First-principles data

CrTiSiC3 (P3m1, trigonal) | DFT (PBEsol) | density of states within about 0.2 eV of the Fermi level: 0.417 states/eV per atom | spin polarisation near the Fermi level: 13.09 % | shear modulus (Hill average): 36.03 GPa | Young's modulus (Hill average): 101.7 GPa | elastic constant C11: 314.3 GPa | elastic constant C12: 136.6 GPa
Ge3C (R-3m, rhombohedral), (0001) biaxial strain, ε∥ = +2.4%, ε⊥ = 0 | DFT (r2SCAN) | density of states within about 0.2 eV of the Fermi level: 0.048 states/eV per atom | energy relative to the unstrained cell: 13.77 meV/atom | mean in-plane stress, positive in tension: 5.054 GPa
MoRuP (P-62m, hexagonal), cell parameters taken from ZrRuP | DFT (r2SCAN) | density of states within about 0.2 eV of the Fermi level: 0.941 states/eV per atom
Ni5Ag3 (Cmmm, orthorhombic), cell parameters taken from Pd5Ag3 | DFT (r2SCAN) (remark: doubtful: the run may have ended in a false, metastable or unconverged electronic or spin state) | density of states within about 0.2 eV of the Fermi level: 1.113 states/eV per atom | largest spin moment on one atom: 0.779 μB
Ga3NSb2 (I-4m2, tetragonal), cell parameters taken from In3NSb2 | AM05 | density of states within about 0.2 eV of the Fermi level: 0.321 states/eV per atom
BaTi2P2 (I4/mmm, tetragonal) | SOGGA11 | density of states within about 0.2 eV of the Fermi level: 0.924 states/eV per atom
ordered CaGa1.5Al0.5 (Cm, monoclinic) | DFT (r2SCAN) | density of states within about 0.2 eV of the Fermi level: 0.291 states/eV per atom
Pd2Ga2Al (P-3m1, trigonal) | hybrid DFT (HSE06) | density of states within about 0.2 eV of the Fermi level: 0.211 states/eV per atom
Ag5In (P-62m, hexagonal) | DFT (PBEsol) | density of states within about 0.2 eV of the Fermi level: 0.282 states/eV per atom | shear modulus (Hill average): 30.13 GPa | Young's modulus (Hill average): 82.84 GPa | elastic constant C11: 154.1 GPa | elastic constant C12: 101.3 GPa | elastic constant C13: 75.46 GPa
WPtRh (P4/nmm), on the lattice of WPtCu | optB88-vdW+SOC | density of states within about 0.2 eV of the Fermi level: 1.155 states/eV per atom
CoNiCu4 (P4/mmm, tetragonal) | DFT (PBEsol) | density of states within about 0.2 eV of the Fermi level: 0.726 states/eV per atom | spin polarisation near the Fermi level: -34.97 % | largest spin moment on one atom: 1.647 μB
Hf2AlO (P63/mmc, hexagonal) | mBEEF | density of states within about 0.2 eV of the Fermi level: 0.485 states/eV per atom
delta-NbNi3, biaxially strained by +1.6% in the (010) plane | MS-PBEl | density of states within about 0.2 eV of the Fermi level: 0.641 states/eV per atom | energy relative to the unstrained cell: 7.650 meV/atom | mean in-plane stress, positive in tension: 6.535 GPa
Ga3BNAs3 (Cm, monoclinic) | DFT (LDA) | density of states within about 0.2 eV of the Fermi level: 0.105 states/eV per atom
YNiB2 (Amm2, orthorhombic), uniaxially strained by +2.25% along [100] | HSEsol | density of states within about 0.2 eV of the Fermi level: 0.342 states/eV per atom | mean Fermi velocity: 4.019 10⁵ m/s | energy relative to the unstrained cell: 3.870 meV/atom | uniaxial stress, positive in tension: 4.085 GPa
BiTeO (I4/mmm, tetragonal), cell parameters taken from BiSeO | DFT (PBEsol) | density of states within about 0.2 eV of the Fermi level: 0.124 states/eV per atom
Na2AgSn (F-43m, cubic) | WC | density of states within about 0.2 eV of the Fermi level: 0.388 states/eV per atom | mean Fermi velocity: 7.047 10⁵ m/s
Ba2Zn3Si (P-6m2) | DFT (PBEsol) | density of states within about 0.2 eV of the Fermi level: 0.585 states/eV per atom | shear modulus (Hill average): 14.59 GPa | Young's modulus (Hill average): 39.09 GPa | elastic constant C11: 72.79 GPa | elastic constant C12: 33.10 GPa | elastic constant C13: 26.59 GPa
V2MoTe6 (C2/m, monoclinic), uniaxially strained by -0.75% along [010] | r²SCAN+D3(BJ) (remark: doubtful) | density of states within about 0.2 eV of the Fermi level: 0.342 states/eV per atom
hafnium disilicide (P6222, hexagonal) | DFT (PBEsol) | density of states within about 0.2 eV of the Fermi level: 0.339 states/eV per atom
BaRh2Sn (R-3m, rhombohedral), uniaxially strained by -1.5% along [0001] | TM | density of states within about 0.2 eV of the Fermi level: 0.715 states/eV per atom | mean Fermi velocity: 4.266 10⁵ m/s
ZrMoN (P4/nmm, tetragonal), uniaxially strained by +0.5% along [110] | TM | density of states within about 0.2 eV of the Fermi level: 0.426 states/eV per atom
TiIrGe (F-43m, cubic) | PBEsol+SOC | density of states within about 0.2 eV of the Fermi level: 1.425 states/eV per atom | mean Fermi velocity: 2.113 10⁵ m/s
TaNiIr2 (I-4m2, tetragonal) | rev-vdW-DF2 | density of states within about 0.2 eV of the Fermi level: 1.230 states/eV per atom | mean Fermi velocity: 1.975 10⁵ m/s
CdI2-type zirconium ditelluride, +4.5% strain along the [1-100] axis, no transverse cell relaxation | LDA (VWN) | density of states within about 0.2 eV of the Fermi level: 0.300 states/eV per atom | mean Fermi velocity: 3.708 10⁵ m/s
Ni2AuIn3 (Cmmm, orthorhombic) | DFT (PBEsol) | density of states within about 0.2 eV of the Fermi level: 0.500 states/eV per atom | shear modulus (Hill average): 45.09 GPa | Young's modulus (Hill average): 119.3 GPa | Drude plasma energy (mean over directions): 5.135 eV | resistivity times mean free path, ρλ (mean over directions): 12.13 10⁻¹⁶ Ω m² | Poisson's ratio (Hill average): 0.323
W2TaSi2C5 (P3m1, trigonal) | DFT (r2SCAN) | density of states within about 0.2 eV of the Fermi level: 0.276 states/eV per atom
NiAs-type TiSe (P63/mmc), +2% biaxial strain in the (11-20) plane, other dimensions held | DFT (r2SCAN) | density of states within about 0.2 eV of the Fermi level: 0.625 states/eV per atom | energy relative to the unstrained cell: 12.03 meV/atom | mean in-plane stress, positive in tension: 5.415 GPa
La2Al3Ge (P-6m2, hexagonal), cell parameters taken from Sr2Al3Ge | optB86b-vdW | density of states within about 0.2 eV of the Fermi level: 0.505 states/eV per atom
Lu2RuNi3 (R-3m, rhombohedral) | DFT (PBEsol) | density of states within about 0.2 eV of the Fermi level: 0.936 states/eV per atom | shear modulus (Hill average): 61.48 GPa | Young's modulus (Hill average): 163.3 GPa | elastic constant C11: 244.9 GPa | elastic constant C12: 117.5 GPa | elastic constant C13: 110.9 GPa
Ca3AuN (Pm-3m, cubic) | hybrid DFT (HSE06) | density of states within about 0.2 eV of the Fermi level: 0.439 states/eV per atom
Zr2PdPt3Al2 (P3m1), on the lattice of Zr2PdNi3Al2 | DFT (LDA) | density of states within about 0.2 eV of the Fermi level: 0.544 states/eV per atom